Simulation summary

With RPBE, we obtain for the Zn_Au–v_Au center in Au (in the lowest form on its migration path) (remark: a rival form or path lies close; the same calculation in PBEsol missed its lab check) a lowest principal value of the elastic dipole (positive if it expands the crystal) of -8.0 eV, a middle principal value of the elastic dipole (positive if it expands the crystal) of -7.9 eV and a highest principal value of the elastic dipole (positive if it expands the crystal) of -7.9 eV.
With DD-r2SCAN, we obtain for Ir_Ga in β-Ga₂O₃ [C2/m] (in its lowest form at each charge) (remark: not checked against measurements) a lowest principal value of the elastic dipole (positive if it expands the crystal) (charge 0) of 2.7 eV, a middle principal value of the elastic dipole (positive if it expands the crystal) (charge 0) of 5.3 eV and a highest principal value of the elastic dipole (positive if it expands the crystal) (charge 0) of 6.4 eV.
With DD-r2SCAN, we obtain for the Ti_Zr–Fᵢ center in monoclinic ZrO₂ (in its lowest form at each charge) (remark: the supercell may bias an open shell's anisotropy; not checked against measurements) a lowest principal value of the elastic dipole (positive if it expands the crystal) (charge -2, Fermi level at the valence band top) of -2.7 eV, a middle principal value of the elastic dipole (positive if it expands the crystal) (charge -2, Fermi level at the valence band top) of 0.5 eV and a highest principal value of the elastic dipole (positive if it expands the crystal) (charge -2, Fermi level at the valence band top) of 4.5 eV.
Calculations on Mg on Hf's site next to Y on Hf's site in monoclinic HfO2 [P21/c] (in its lowest form at each charge) with DD-r2SCAN (remark: the pair may not be bound; not checked against measurements) yield a lowest principal value of the elastic dipole (positive if it expands the crystal) (charge -3, Fermi level at the valence band top) of 7.8 eV, a middle principal value of the elastic dipole (positive if it expands the crystal) (charge -3, Fermi level at the valence band top) of 9.5 eV and a highest principal value of the elastic dipole (positive if it expands the crystal) (charge -3, Fermi level at the valence band top) of 23.7 eV.
Calculations on the Cl_O–Zr_Al center in sapphire (Al₂O₃) (in its lowest form at each charge) with r²SCAN (remark: the spin is unsure; the supercell may bias an open shell's anisotropy; not checked against measurements) yield a lowest principal value of the elastic dipole (positive if it expands the crystal) (charge 0) of 28.8 eV, a middle principal value of the elastic dipole (positive if it expands the crystal) (charge 0) of 41.5 eV and a highest principal value of the elastic dipole (positive if it expands the crystal) (charge 0) of 47.8 eV.
With r²SCAN, we obtain for the Pt_Si–Oᵢ center in Si (in its lowest form at each charge) a lowest principal value of the elastic dipole (positive if it expands the crystal) (charge 0) of -3.0 eV, a middle principal value of the elastic dipole (positive if it expands the crystal) (charge 0) of -0.6 eV and a highest principal value of the elastic dipole (positive if it expands the crystal) (charge 0) of 21.4 eV.
Calculations on the Al_Si–F_O center in low quartz (SiO₂) (in its lowest form at each charge) with HSE (remark: the pair may not be bound; not checked against measurements) yield a lowest principal value of the elastic dipole (positive if it expands the crystal) (charge -2, Fermi level at the valence band top) of -3.1 eV, a middle principal value of the elastic dipole (positive if it expands the crystal) (charge -2, Fermi level at the valence band top) of 3.3 eV and a highest principal value of the elastic dipole (positive if it expands the crystal) (charge -2, Fermi level at the valence band top) of 7.3 eV.
Calculations on N on O's site next to N on O's site in cubic Sc2O3 [Ia-3] (in its lowest form at each charge) with r²SCAN (remark: the supercell may bias an open shell's anisotropy; not checked against measurements) yield a lowest principal value of the elastic dipole (positive if it expands the crystal) (charge +1, Fermi level at the valence band top) of -3.7 eV, a middle principal value of the elastic dipole (positive if it expands the crystal) (charge +1, Fermi level at the valence band top) of 3.0 eV and a highest principal value of the elastic dipole (positive if it expands the crystal) (charge +1, Fermi level at the valence band top) of 11.3 eV.
With DD-r2SCAN, we obtain for the La_Zr–Si_Hf center in ordered Hf₀.₅Zr₀.₅O₂ [Pc] (an ordered alloy, in its lowest form at each charge) (remark: not checked against measurements) a lowest principal value of the elastic dipole (positive if it expands the crystal) (charge -1, Fermi level at the valence band top) of 16.8 eV, a middle principal value of the elastic dipole (positive if it expands the crystal) (charge -1, Fermi level at the valence band top) of 21.6 eV and a highest principal value of the elastic dipole (positive if it expands the crystal) (charge -1, Fermi level at the valence band top) of 27.0 eV.
Calculations on the Zr_La–Hᵢ center in hexagonal La₂O₃ [P3̄m1] (in its lowest form at each charge) with r²SCAN (remark: not checked against measurements) yield a lowest principal value of the elastic dipole (positive if it expands the crystal) (charge +2, Fermi level at the valence band top) of -4.6 eV, a middle principal value of the elastic dipole (positive if it expands the crystal) (charge +2, Fermi level at the valence band top) of -1.2 eV and a highest principal value of the elastic dipole (positive if it expands the crystal) (charge +2, Fermi level at the valence band top) of 5.5 eV.
With r²SCAN, we obtain for the Zn_Cu–Hᵢ center in cuprite Cu₂O (in its lowest form at each charge) (remark: the supercell may bias an open shell's anisotropy; not checked against measurements) a lowest principal value of the elastic dipole (positive if it expands the crystal) (charge +1, Fermi level at the valence band top) of 2.0 eV, a middle principal value of the elastic dipole (positive if it expands the crystal) (charge +1, Fermi level at the valence band top) of 2.8 eV and a highest principal value of the elastic dipole (positive if it expands the crystal) (charge +1, Fermi level at the valence band top) of 4.2 eV.
With DD-r2SCAN, we obtain for the Cl_C–P_C center in 4H-SiC (in its lowest form at each charge) (remark: not checked against measurements) a lowest principal value of the elastic dipole (positive if it expands the crystal) (charge 0) of 34.6 eV, a middle principal value of the elastic dipole (positive if it expands the crystal) (charge 0) of 35.6 eV and a highest principal value of the elastic dipole (positive if it expands the crystal) (charge 0) of 44.3 eV.